Simulation summary

Mn2RuPtSb2 in Pmn21 by MACE-MPA-0 (machine-learned potential) (remark: without LO-TO splitting) -> top zone-centre optical mode 200 cm⁻¹
S in P3121 by PET-OMat-S+D3(BJ) (machine-learned potential) -> K_0 15 GPa [experiment: S (Fddd): bulk modulus = 7.61 GPa (298 K)]
Ge7Si in Cmm2, (001)-plane biaxial strain: +1% by DFT (PBE) -> ΔE vs. the undeformed cell 2.089 meV atom⁻¹, direction-averaged in-plane stress σ_ip (positive for tension) 1.361 GPa
NiPdPt2Fe2 in Cm by DFT (PBE) -> magnetic moment 1.27 μ_B/atom
In4P2AsSb in P-4m2 by MACE-MPA-0 (machine-learned potential) -> C44 30.00 GPa, isotropic Poisson ratio (VRH) 0.327, Vickers hardness (empirical model) 3.231 GPa, longitudinal wave velocity of the polycrystalline aggregate 4.060 km/s, polycrystalline transverse sound velocity 2.060 km/s, θ_D from the mean sound velocity 222.3 K
rock salt KF, at p = 10 GPa by DFT (r2SCAN) -> computed E_g^dir 7.997 eV [experiment: KF (rocksalt, Fm-3m) at ambient pressure: band gap = 10.7 eV]
Hg6PAs3 in R-3m by SevenNet-0 (machine-learned potential) (remark: doubtful: it relaxed to a cell whose proportions differ from the given one's by over 8%) -> C44 7.43 GPa
Sr2ZrRuO6 in P4/mbm, -1% uniaxial strain along [110] by optB88-vdW -> density of states within about 0.4 eV of the Fermi energy 0.419 states/eV per atom, ΔE vs. the undeformed cell 0.797 meV atom⁻¹, uniaxial stress (+ tensile, − compressive) -2.119 GPa
MgSrI4 in R-3m by rev-vdW-DF2 (remark: without LO-TO splitting) -> top zone-centre optical mode 282 cm⁻¹
SiO2 in P6222, uniaxial [0001] strain of +1% by DFT (r2SCAN) (remark: doubtful) -> harmonic mean of the directional hole effective masses 2.615 m_0
Zr2HfN3 in C2/m, uniaxial [001] strain of -1% by TPSS -> density of states within about 0.4 eV of the Fermi energy 0.320 states/eV per atom
Dion–Jacobson layered perovskite Nb2LaCsO7, uniaxial [100] strain of -1% by PET-MAD-S 1.6 (machine-learned potential) -> ΔE vs. the undeformed cell 1.141 meV atom⁻¹, uniaxial stress (+ tensile, − compressive) -2.289 GPa